With r²SCAN, we obtain for diamond (Fd-3m) with As on 3.12% of the C sites (5.5×10²¹ cm⁻³) (periodic array of neutral dopants, at the undoped r2SCAN lattice) (remark: not checked against measurements) a shift of the Fermi level relative to the conduction band edge due to spin-orbit coupling (rigid-band undoped host, same electron count) of 0.000 eV. Calculations on aqueous acid attack by H3O⁺ on cluster-modeled SiGe (GeH(OH)2-SiH3) with hydrolytic Ge-Si bond rupture (dissociative mechanism, 3 additional explicit waters, etchant concentration 1 mol/L) with ωB97M-V/SMD//B3LYP-D4 (remark: this method missed its lab check; probably too high, as the hydronium must stay beside the bond) yield an electronic energy of the reactant complex relative to the isolated reactants of -45.7 kJ mol⁻¹, an electronic energy of the first transition state relative to the separated reactants (Ge-Si breaks and H transfer) of 152.0 kJ/mol, an electronic energy of the intermediate relative to the separated reactants (with the bond broken and nothing in its place) of 80.5 kJ/mol and a product complex (PC) electronic energy relative to infinitely separated reactants of -54.8 kJ mol⁻¹. Calculations on Ca-doped zinc-blende ZnO (16.7% of cations replaced) (unstressed, disorder represented by a single Zn40Ca8O48 quasirandom cell) with LDA (remark: not checked against measurements) yield an a of 4.581 Å. With LAK on r2SCAN geometries, we obtain for an O atom (bonded to 3 Ga; 2.87 Å from the defect) at an O vacancy holding one H (charge -1; as H on metal; the missing O was bonded to 1 In and 2 Ga; nearest metals Ga at 1.8 Å, In at 2.1 Å, Ga at 2.1 Å, Ga at 3.4 Å and Ga at 3.6 Å) in amorphous In-Ga-O with In:Ga = 1:5 (remark: such values missed their lab check; a learned potential made the glass; metals trap two of the electrons, and in HSE06 such forms are almost never as stable as charge +1) a NQCC C_Q for ¹⁷O of 5.24 MHz.